rutile SnO2 (P42/mnm), (001) surface, 4.8 Å film / revPBE+D3(BJ) / ionization energy: 6.28 eV [expt.: SnO2 (P42/mnm): ionisation energy = 8.6 eV]